DFT results

compound & space group & theory & result \\
\hline
rhombohedral PdPt2Ga2 & R-3m & r2SCAN & nearest neighbours (Pt–Ga) 2.53 Å; nearest neighbours (Pd–Ga) 2.63 Å \\
monoclinic Cs3KAs2O5 & Cm & r2SCAN & nearest neighbours (As–O) 1.73 Å; nearest neighbours (K–O) 2.66 Å; nearest neighbours (Cs–O) 3.04 Å \\
monoclinic Sr3Cu2Si4 & C2/m & r2SCAN & nearest neighbours (Cu–Si) 2.34 Å; nearest neighbours (Sr–Si) 3.29 Å \\
Mg7Al & P-6m2 & r2SCAN & nearest neighbours (Mg–Mg) 3.09 Å; nearest neighbours (Mg–Al) 3.10 Å \\
monoclinic CsCd(CO3)2 & C2/c & r2SCAN & nearest neighbours (C–O) 1.27 Å; nearest neighbours (Cd–O) 2.25 Å; nearest neighbours (Cs–O) 3.02 Å \\
monoclinic MoNiPt4 & P2/c & r2SCAN & nearest neighbours (Mo–Pt) 2.69 Å; nearest neighbours (Ni–Pt) 2.69 Å \\
tetragonal BaGa & I4/mmm & r2SCAN & nearest neighbours (Ga–Ga) 2.64 Å; nearest neighbours (Ba–Ba) 3.35 Å; nearest neighbours (Ba–Ga) 3.47 Å \\
orthorhombic RbBaZnF6 & Imma & r2SCAN & nearest neighbours (Zn–F) 1.87 Å; nearest neighbours (Ba–F) 2.52 Å; nearest neighbours (Rb–F) 2.70 Å \\
tetragonal TiMnRu2 & P4/mmm & r2SCAN & nearest neighbours (Ti–Ru) 2.62 Å; nearest neighbours (Mn–Ru) 2.64 Å \\
orthorhombic Na4Au2BiAs & Amm2 & r2SCAN & nearest neighbours (Au–As) 2.51 Å; nearest neighbours (Au–Bi) 2.77 Å; nearest neighbours (Na–As) 3.07 Å; nearest neighbours (Na–Bi) 3.12 Å \\
orthorhombic LaAu6Zn6 & Immm & r2SCAN & nearest neighbours (Zn–Zn) 2.59 Å; nearest neighbours (Au–Zn) 2.68 Å; nearest neighbours (La–Au) 3.07 Å \\
RbSrGeCl5 & C2/c & r2SCAN+rVV10 & nearest neighbours (Ge–Cl) 2.38 Å; nearest neighbours (Sr–Cl) 2.81 Å; nearest neighbours (Rb–Cl) 3.20 Å \\
monoclinic Y2Au5F21 & P2/c & r2SCAN & nearest neighbours (Au–F) 1.90 Å; nearest neighbours (Y–F) 2.15 Å \\
orthorhombic Cs2PbFeCl6 & Immm & r2SCAN+U+rVV10 & nearest neighbours (Fe–Cl) 2.47 Å; nearest neighbours (Pb–Cl) 2.82 Å; nearest neighbours (Cs–Cl) 3.73 Å \\
TiPtAuZn & F-43m & r2SCAN & nearest neighbours (Pt–Zn) 2.72 Å; nearest neighbours (Ti–Au) 2.72 Å; nearest neighbours (Ti–Pt) 2.72 Å \\
hexagonal MgNi6Sn6 & P6/mmm & r2SCAN & nearest neighbours (Ni–Sn) 2.62 Å; nearest neighbours (Mg–Sn) 2.81 Å \\
hexagonal Na6BeS4 & P6_3mc & r2SCAN & nearest neighbours (Be–S) 2.17 Å; nearest neighbours (Na–S) 2.75 Å \\
monoclinic MoP2O7 & P2_1/c & r2SCAN+U & nearest neighbours (P–O) 1.49 Å; nearest neighbours (Mo–O) 1.97 Å \\
orthorhombic KCuHfF7 & Cmcm & r2SCAN+U & nearest neighbours (Cu–F) 1.86 Å; nearest neighbours (Hf–F) 2.00 Å; nearest neighbours (K–F) 2.69 Å \\
monoclinic Ba6SbS2Cl3 & C2/m & r2SCAN+rVV10 & nearest neighbours (Ba–S) 3.15 Å; nearest neighbours (Ba–Cl) 3.18 Å; nearest neighbours (Ba–Sb) 3.31 Å \\
triclinic CuNi2SbO6 & P1 & r2SCAN+U & nearest neighbours (Ni–O) 1.91 Å; nearest neighbours (Cu–O) 1.94 Å; nearest neighbours (Sb–O) 1.95 Å \\
monoclinic Ba5Ge4 & C2/m & r2SCAN & nearest neighbours (Ge–Ge) 2.63 Å; nearest neighbours (Ba–Ge) 3.42 Å \\
BaIr & P63/mmc & r2SCAN & nearest neighbours (Ir–Ir) 2.43 Å; nearest neighbours (Ba–Ir) 3.33 Å \\
Sc3Ge2 & P4/mbm & r2SCAN & nearest neighbours (Ge–Ge) 2.60 Å; nearest neighbours (Sc–Ge) 2.78 Å \\